Calculated properties

1. BaHfCl6 [Fddd]: DFT-PBE formation enthalpy -2.14 eV per atom
2. Ba5Mn2Te2F10 [R-3m], element: Mn: r2SCAN+U+V mean Hubbard parameter U from r2SCAN linear-response calculations 4.35 eV, average intersite interaction V with the ligands from r2SCAN linear-response theory 0.14 eV
3. MgAu2O4 [I41/a]: r2SCAN+rVV10 total magnetic moment per atom 0.00 μB per atom
4. La2YMn3O9 [Pnma]: DFT-HSE06 electronic band gap at the HSE06 level 1.36 eV
5. Hg2Au4SeS3 [P21]: r2SCAN+rVV10 formation enthalpy -0.12 eV per atom
6. FeCoP2 [P21/c]: DFT-r2SCAN total magnetic moment per atom 0.00 μB per atom
7. NaSiO2(OH) [P21]: r2SCAN+rVV10 formation enthalpy -2.32 eV per atom
8. NaEuAsS4 [Ama2]: DFT-PBE computed bandgap 0.15 eV
9. TlMnRhSe3 [R3m]: DFT-r2SCAN stabilisation energy of the lowest-energy order found (collinear or non-collinear) with respect to the candidate's own magnetic order 19.5 meV per magnetic atom, energy gain of noncollinear order at fixed geometry 14.3 meV per magnetic atom, spin-spin angle θij of the nearest noncollinear pair 120 degrees, noncollinear stabilization energy relative to the most stable collinear configuration 12.6 meV per magnetic atom, energy gain of noncoplanar order over the lowest coplanar or collinear state 0.0 meV per magnetic atom, EFM − E_min (minimum over collinear and non-collinear orders) 150 meV per magnetic atom
10. PbCo2(PO4)2(OH)2 [C2/m]: r2SCAN+U total magnetic moment per atom 0.00 μB per atom
11. Ra9Pr4W11O48 [P1]: DFT-r2SCAN G-modulus 27 GPa, Young's modulus 72 GPa
12. Mn2Be17 [P-6m2]: DFT-r2SCAN formation enthalpy -0.05 eV per atom
13. Li4HgS3 [C2/m]: DFT-HSE06 computed direct band gap 4.02 eV
14. K3AcBr6 [C2/m]: r2SCAN0 V/N 42.1 Å^3/atom
15. FeF2 [Pbca]: r2SCAN+U total magnetic moment per atom 0.00 μB per atom [expt.: FeF2 (amorphous): saturation moment per atom = 1.3 μB (film, approximate; saturated at high field, below 21 K, magnetization)]
16. Cs2AuSn [I-42m], without spin polarization: DFT-r2SCAN V/N 52.3 Å^3/atom